DFT results

Co2 Sc2 Se5 (P1̄, No. 2) by r²SCAN+rVV10 => mass density 4.96 g/cm^3, decomposition energy ΔEd (compound minus competing phases) 136 meV per atom, atomization energy per atom 4.64 eV per atom
monoclinic bismuth oxide by r2SCAN meta-GGA => shear modulus 30 GPa, E 77 GPa [measured: Bi2O3 (β (tetragonal)): Young's modulus 90 GPa (490 nm film on fused quartz, (021) oriented, nanoindentation)]
lithium metathiogermanate (310) surface (Cmc2₁, No. 36) by r2SCAN meta-GGA => surface formation energy 0.4 J/m²
alpha-manganese telluride (P6₃/mmc, No. 194) by r2SCAN meta-GGA => mass density 6.19 g/cm^3, decomposition energy ΔEd (compound minus competing phases) 48 meV per atom, atomization energy per atom 3.31 eV per atom [measured: density 6 g/cm³ (hexagonal, 298 K), cohesive energy 585 kJ/mol (heats of formation)]
Ba1 Sb3 (C2/m, No. 12) by the learned potential PET-MAD, at its own relaxed structure and not DFT's => mean atomic volume of the MLFF-optimized structure 35.67 Å^3/atom, MLFF-predicted E_form after MLFF relaxation -0.695 eV per atom, ΔE_MLIP vs. competing phases (all phases MLIP-relaxed) -17 meV per atom
Co1 Sb2 Sc3 Zr3 (P6̄2m, No. 189) by DFT (PBEsol) => mass density 6.29 g/cm^3, decomposition energy ΔEd (compound minus competing phases) 34 meV per atom, Fermi-level density of states 1.48 per eV per atom
Cu15 Fe3 N2 O37 Sc16 Ti2 (P6̄2m, No. 189) by r²SCAN+U (remark: the magnetic order is undecided) => magnetic moment 0.1 μB/atom
Cu1 Ir1 O2 (R3̄m, No. 166) by r2SCAN meta-GGA => V/N 12 Å^3/atom
Co3 Ni4 Pt1 (201) surface (P4/mmm, No. 123) by DFT-LDA => surface formation energy 2.4 J/m²
Rb2SrBeH6 (P21) by r2SCAN meta-GGA => mass density 2.82 g/cm^3, decomposition energy ΔEd (compound minus competing phases) 41 meV per atom, atomization energy per atom 2.53 eV per atom
cubic Mn-I boracite (Mn₃B₇O₁₃I) by r²SCAN+U => net magnetisation per magnetic atom with non-collinear spins allowed 0.00 Bohr magnetons
ordered GaAs₀.₆P₀.₄ (Imm2, No. 44) by HSE06 hybrid DFT => magnetic moment 0.0 μB/atom
In1 O1 W1 (P3̄, No. 147) by r2SCAN meta-GGA => V/N 17 Å^3/atom
Ca1 Mg1 Te2 (R3̄m, No. 166), ion: Mg, by: vacancy, directions: 1 by a search for hops corrected in HSE06 (with a learned potential, which alone relaxed some or all structures) => Em(V_Mg) along the lowest-barrier path (HSE06) 0.80 eV
ZnV2OTe2 (I-4m2), (116) surface by r²SCAN+rVV10 => surface formation energy 0.7 J/m²
C1 N4 Zr2 (P2₁/c, No. 14) by r2SCAN meta-GGA => ΔEf -1.2 eV per atom
Mg3VO4 (P63/mmc) by HSE06 hybrid DFT => calculated Eg 2.8 eV
O3 W1 Zn1 (C2/c, No. 15) by r²SCAN+U => mass density 8.78 g/cm^3, decomposition energy ΔEd (compound minus competing phases) 104 meV per atom
Co1 Ni2 Zn1 (I4/mmm, No. 139), double counting: fixed, kelvin: 600 by PBEsol+DMFT at 600 K with a fixed double counting => relative DMFT spectral weight of the magnetic ions at the poorer gap edge (taken as 0 for no gap or a gap set by a wide band) 0.00 %, mean long-time local moment on cobalt in dynamical mean-field theory 1.20 Bohr magnetons
F6 Nb1 Zn1 (P1̄, No. 2) by r²SCAN+U => mass density 4.27 g/cm^3
iron(III) fluoride (P6/mmm, No. 191) by r2SCAN meta-GGA => shear modulus 44 GPa, E 114 GPa
Sr3La2As4 (Cmc21) by r2SCAN meta-GGA => magnetic moment 0.0 μB/atom
Ni1 P1 Sc1 (P6̄m2, No. 187) by r2SCAN meta-GGA => mass density 5.04 g/cm^3, atomization energy per atom 5.27 eV per atom, Fermi-level density of states 0.459 per eV per atom
Ga1 Li5 S4 (P4̄2m, No. 111) by r²SCANh => V/N 17 Å^3/atom